{"compound": "Cs₆B₂AsP₃", "space_group": "P1, triclinic", "method": "r2SCAN meta-GGA", "lowest optical phonon at the zone centre (negative if imaginary) [cm⁻¹]": 34.87, "mean electronic relative permittivity": 4.236, "long-wavelength refractive index (mean over directions)": 2.058}
{"compound": "ordered MgSe₀.₅Te₀.₅", "space_group": "I4̄2d, tetragonal", "system": "pressurized to 6 GPa", "method": "DFT (PBEsol)", "lowest optical phonon at the zone centre (negative if imaginary) [cm⁻¹]": 32.16, "mean lattice thermal conductivity at 300 K [W/(m K)]": 1.434, "lattice thermal conductivity across the c axis at 300 K [W/(m K)]": 1.463, "lattice thermal conductivity along the c axis at 300 K [W/(m K)]": 1.377, "mean lattice thermal conductivity at 300 K with a single isotope of each element [W/(m K)]": 1.450}
{"compound": "ordered In₀.₂₅Ga₀.₇₅P₀.₂₅Sb₀.₇₅", "space_group": "P3m1, trigonal", "method": "r2SCAN meta-GGA", "lowest optical phonon at the zone centre (negative if imaginary) [cm⁻¹]": 33.36}
{"compound": "Al2B5N6P", "space_group": "R3m", "method": "PET-MAD-S 1.6 (machine-learned potential)", "lowest optical phonon at the zone centre (negative if imaginary) [cm⁻¹]": 115.1}